{"formula": "amorphous In-Ga-Zn oxide (In:Ga:Zn = 1:1:2)", "case": "O atom (neighbours Ga at 1.86 Å (which has 4 O), Zn at 1.99 Å (4 O), In at 2.17 Å (4 O), Zn at 2.21 Å (5 O); 3.74 Å from the defect) at an O vacancy (charge 0; the missing O was bonded to 2 In and 2 Zn; nearest metals Zn at 1.7 Å, In at 1.8 Å, In at 2.5 Å, Zn at 2.6 Å and Zn at 3.5 Å)", "xc": "HSE06 ΔSCF on r2SCAN geometries", "remark": "not checked against measurements; a learned potential made the glass", "O 1s binding energy relative to the average for oxygen in the defect-free film [eV]": -0.34}
{"formula": "TiHF₂ → TiF₂ + H (gas phase)", "xc": "PBE0-D3(BJ)//ωB97X-D3(BJ)", "remark": "not checked against measurements", "0 K bond dissociation energy [eV]": 2.65}
{"formula": "a-InGaZnO₄ obtained at a quenching rate of 270 K ps⁻¹", "case": "Ga atom (bonded to 4 O; 3.09 Å from the defect) at interstitial H (charge -1; as a hydroxyl; nearest metals Zn at 2.5 Å, In at 2.7 Å, Ga at 2.9 Å, In at 3.0 Å and In at 3.0 Å)", "xc": "LAK on r2SCAN geometries", "remark": "such values missed their lab check; a learned potential made the glass; it may ionize in a larger cell; metals trap two of the electrons, and in HSE06 such forms are almost never as stable as charge +1", "C_Q (e²qQ/h) of ⁷¹Ga [MHz]": -18.3}
{"formula": "the reactant complex of the gas-phase ligand exchange MoF5 + Al(CH3)2Cl → MoClF4 + Al(CH3)2F", "case": "doublet", "xc": "ωB97X-V", "length of the extra molybdenum-carbon bond connecting the two reaction partners [Å]": 2.14, "Mo-C Mayer bond order (extra bond between the reactants)": 1.06, "Hirshfeld charge of the first reactant fragment [e]": -0.21, "net spin population (α − β) on the first reactant moiety": 1.00}
{"formula": "bcc Mo(100) roughened by a compact island of about half a monolayer of its own atoms", "case": "surface cell area 159 Å²", "xc": "LAK + Boltzmann transport", "remark": "the same calculation in r2SCAN missed its lab check; the bare face reconstructs in this cell", "1 − p, with p the Fuchs specularity parameter (0 for specular reflection)": 0.814, "surface-scattering contribution to the resistivity–thickness product per surface, thick-film limit [μΩ cm nm]": 10.95}
{"formula": "Ga1 N1", "case": "interstitial Ti atom, total magnetic moment 0 μB for q = +4 and 1 μB for q = +3", "xc": "DD-r2SCAN", "remark": "an unsure charge correction; such values missed their lab check", "vertical emission energy for radiative electron capture at charge state +4 [eV]": 2.06, "vertical photoionization energy for electron emission from charge state +3 [eV]": 3.52, "Eem for hole capture at q = +3 (vertical, if radiative) [eV]": 0.17, "vertical excitation energy from the VBM to the defect level, initial charge state +4 [eV]": 1.63}
{"formula": "thermally activated (plasma-free) ALD of CoSi₂ on CoSi₂(111) with Si termination, exposures in the order Co(CO)₃(NO), SiCl₄, H₂", "case": "doses: 10 Pa for 2 s then 100 Pa for 10 s then 100 Pa for 10 s, with 5 s purges", "xc": "a mean-field microkinetic model on rev-vdW-DF2 (worse than guessing on published processes)", "remark": "this model missed its lab check; the model has no sink for the precursor's carbon, so any that stays limits growth; no growth of CoSi2, with solid SiO2 favoured; that may be false, as this functional puts deposition too far uphill", "net growth per cycle (GPC) of Co at 100 °C [atoms/nm²]": 0.00, "net growth per cycle (GPC) of Si at 100 °C [atoms/nm²]": 0.00, "net growth per cycle (GPC) of Co at 200 °C [atoms/nm²]": 0.00, "net growth per cycle (GPC) of Si at 200 °C [atoms/nm²]": 0.00}
{"formula": "CH₂C(C)CHO* dissociation to CH₂C(C)CO* + H* at the (101̄5) surface of ruthenium", "xc": "harmonic transition-state theory on r2SCAN+rVV10//rev-vdW-DF2", "remark": "the same calculation in rev-vdW-DF2 missed its lab check on barriers", "log10 of the rate constant of the forward reaction in s⁻¹ at 200 °C": 9.6, "log10 of the rate constant of the forward reaction in s⁻¹ at 300 °C": 10.2, "log10 of the rate constant of the forward reaction in s⁻¹ at 400 °C": 10.6, "lg(k_rev/s⁻¹) at 300 °C, site-normalised, unit coverages": 6.8}